At the rVV10 level, Br2Cl2In2Pb (C2/m) ((001)-plane biaxial strain: +2.4%, cell clamped out of plane) shows a hole conductivity effective mass (directional harmonic mean) of 0.860 m_e, a strain energy per atom of 5.756 meV per atom and a ⟨σ_∥⟩ (tension positive) of 1.087 GPa.
According to MVS, 2H-CuO2Y (P63/mmc) (remark: doubtful) has a hole conductivity effective mass (directional harmonic mean) of 1.846 m_e.
According to r2SCAN, AsGa3Te4Zn (P1) (with the lattice vectors of ZnIn3AsTe4) has a hole conductivity effective mass (directional harmonic mean) of 0.254 m_e.
According to PBEsol, GaLiO2 (R-3m) (remark: doubtful) has a hole conductivity effective mass (directional harmonic mean) of 1.387 m_e.
According to HSE06+D3(BJ), C34H22S4 (C2/m) (remark: doubtful: the cell may not be fully relaxed) has a hole conductivity effective mass (directional harmonic mean) of 1.380 m_e.
At the r2SCAN level, Pb5S5SeSn (Pm) (remark: doubtful) shows a hole conductivity effective mass (directional harmonic mean) of 0.127 m_e.
At the PBEsol level, Br3ClFeNa (P1) (remark: doubtful) shows a hole conductivity effective mass (directional harmonic mean) of 2.916 m_e.
At the r2SCAN level, LiLuS2 (R-3m) shows a hole conductivity effective mass (directional harmonic mean) of 0.872 m_e.
According to PBEsol, Br2Mn (P4/nbm) (remark: doubtful) has a hole conductivity effective mass (directional harmonic mean) of 1.494 m_e.
At the PBEsol level, Mg6S4SeTe (Cm) (remark: doubtful) shows a hole conductivity effective mass (directional harmonic mean) of 0.530 m_e.
At the r2SCAN+D3(BJ) level, SSe2 (C2) (remark: doubtful) shows a hole conductivity effective mass (directional harmonic mean) of 0.497 m_e.
According to LDA, CaCdO6SZn (R3) has a hole conductivity effective mass (directional harmonic mean) of 4.917 m_e.